Calculated properties

Ag<sub>6</sub>NbO<sub>8</sub>V [C2] | PW91 | electron effective mass: 1.39 electron masses
Al<sub>5</sub>As<sub>5</sub>GaSb [Pm] | PBEsol | electron effective mass: 0.10 electron masses
Bi<sub>2</sub>CdO<sub>6</sub> [Pmn2<sub>1</sub>] | SCAN (remark: doubtful: the gap is so narrow that the bands may be inverted) | electron effective mass: 0.39 electron masses
GeO<sub>12</sub>Si<sub>2</sub>Sn<sub>3</sub> [P2] | r²SCAN | electron effective mass: 0.48 electron masses
arsenic selenide [C2/m], 2D sheet, 1L | PBE+D3(BJ) | electron effective mass: 0.12 electron masses
Sn2SiGeO8 [P1] | LDA | electron effective mass: 0.39 electron masses
3R-MoS2 [R3m], sheet, 1 layer | PBE+D3(BJ) | electron effective mass: 0.47 electron masses
SnPbSi2S6 [R3] | PBEsol | electron effective mass: 0.68 electron masses